| compound | space group | system | theory | remark | formation energy E$_{f}$ [eV] |
|---|---|---|---|---|---|
| YIr2Si2 | I4/mmm | neutral N interstitial, 25-atom cell, from the pure elements | r2SCAN meta-GGA | - | -0.42 |
| Be$_{2}$CaGe$_{2}$ | P4/nmm, tetragonal | neutral beryllium antisite on the germanium site (4-fold site), 30-atom cell, from the pure elements | DFT (PBE) | - | 0.64 |
| hexagonal Ta$_{5}$Si$_{3}$ | P6$_{3}$/mcm, hexagonal | neutral tantalum vacancy (8-fold site), 32-atom cell, Ta-rich | DFT (PBEsol) | - | 1.94 |
| AlInSb$_{2}$ | P3m1, trigonal | neutral aluminum antisite on the antimony site (site 6 of 6), 36-atom cell, from the pure elements | DFT (PBEsol) | doubtful | 2.05 |
| Al$_{2}$CuAg | Pmmm, orthorhombic | neutral silver vacancy, 32-atom cell, from the pure elements | r2SCAN meta-GGA | - | 0.11 |
| HgCd$_{2}$S$_{2}$Se | P3m1, trigonal | neutral interstitial fluorine, 24-atom cell, from the pure elements | SevenNet-l3i5 (machine-learned potential) | - | -1.93 |
| InAl$_{3}$N$_{4}$ | P-43m, cubic | neutral aluminum antisite on the indium site, 32-atom cell, from the pure elements | MACE-MPA-0+D3(BJ) (machine-learned potential) | - | -3.24 |
| sellaite (MgF$_{2}$) | - | neutral fluorine vacancy, 24-atom cell, Mg-rich | PET-OMat-S (machine-learned potential) | - | 1.60 |
| Al$_{4}$ZnMgO$_{8}$ | F-43m, cubic | neutral oxygen vacancy (next to 3 Al and 1 Zn), 28-atom cell, from the pure elements | PBE+D4 | doubtful: it includes the strain energy of another functional's geometry | 5.83 |
| wurtzite MgO | P63mc | neutral O vacancy, under +2.25% of biaxial strain in the (0001) plane, 36-atom cell, O-rich | MACE-MPA-0 (machine-learned potential) | doubtful: it relaxed to a cell whose proportions differ from the given one's by over 8% | 6.79 |
| GaAl5P6 | P1 | neutral Ga-on-Al antisite (site 3 of 5), 48-atom cell, from the pure elements | SevenNet-l3i5 (machine-learned potential) | - | 0.44 |
| NbBiNa$_{2}$O$_{6}$ | R3, rhombohedral | neutral sodium vacancy (site 1 of 2), 30-atom cell, from the pure elements | SevenNet-0 (machine-learned potential) | - | 3.92 |
| TaMoTe4 | P-6m2 | neutral Te vacancy (next to 3 Ta), 24-atom cell, from the pure elements | MACE-MPA-0 (machine-learned potential) | doubtful: it includes the strain energy of another functional's geometry | 2.31 |
| Ga$_{4}$Ti$_{2}$Y | I4/mmm, tetragonal | neutral interstitial hydrogen, 28-atom cell, from the pure elements | DFT-LDA | - | -0.58 |
| α-Si3N4 | P31c | neutral Si-on-N antisite (site 4 of 4), 28-atom cell, Si-rich | DFT (PBEsol) | - | 4.71 |
| stannite-type SnZnCu$_{2}$S$_{4}$ | - | neutral tin vacancy, 32-atom cell, from the pure elements | PET-OMat-S+D3(BJ) (machine-learned potential) | - | 3.56 |